We ran PET-OMat-S (machine-learned potential) on WIrNi$_2$Ge$_2$ (tungsten iridium nickel germanide) (#99) and found that its bulk modulus K is 207 GPa.

We ran DFT (PBEsol) on CoCuAs (F-43m) and found that its bulk modulus K is 157 GPa.

When TaSi$_3$C$_4$ (#38) is calculated with GFN1-xTB (tight binding), the bulk modulus K is 180 GPa.

When bismuth niobate (#141) is calculated with r2SCAN meta-GGA, the bulk modulus K is 125 GPa.